AsBi3S6 (P2_1/m)
functional: r²SCAN with spin–orbit coupling
valence spin splitting: 0.00 meV
valence spin splitting coefficient α: 0.00 eV Å
conduction spin splitting: 0.00 meV
conduction spin splitting coefficient α: 0.00 eV Å